DFT results

Within PBEsol, Cd4Zn2S3Se3 (P3m1) is found to have a cell volume per atom of 24.4 Å^3/atom.

Within r²SCAN, ordered In₀.₂₅Al₀.₇₅Sb₀.₅As₀.₅ (Cm, no. 8) (-0.8% biaxial strain in the (010) plane) is found to have a longest Sb bond length in the first coordination shell of 2.736 angstrom and a relative change in the (010) interplanar spacing of 0.513 %.